Simulation summary

Q: What does DFT (LDA) give for α-PbO2-type TiO2 with 1 Ca for Ti and 2 F for O in 16 formula units (lowest arrangement found, stress-free) (remark: the same calculation in r2SCAN+rVV10 missed its lab check; the rutile cell can't hold a distortion that may lower it; these methods wrongly put other TiO2 phases below rutile; the α-PbO2-type cell's phonons weren't tested)?
A: The total energy referenced to the rutile polymorph is -37.1 meV per formula unit.

Q: What does transition-state theory on r2SCAN+rVV10 give for one NH3 molecule in a-Si:H supercell of composition H12Si108 (hydrogen atomic fraction 10%) (remark: not checked against measurements; a learned potential made the glass; for the intact gas, which may also react with the glass; uncertain by an order of magnitude or more; a real film may be far more permeable; in some cells the gas only turns or shifts at the saddle, or the barrier is only a lower bound for its path, or a lower path may be missing, or the top is approximate, as no saddle converged, or what the saddle joins is unconfirmed, or another electronic state may be lower)?
A: The log10 permeability in mol/(m s Pa) at 200 °C (dilute-gas limit, median of 5 cells) is -44.5 and the log10 permeability in mol/(m s Pa) at 400 °C (dilute-gas limit, median of 5 cells) is -35.9.